Calculated properties

NpAl₂Sr₃O₉ (P3̄m1) by r2SCAN -> E(VB) − E(VB−1) in the spin channel of the valence-band maximum 0.06 eV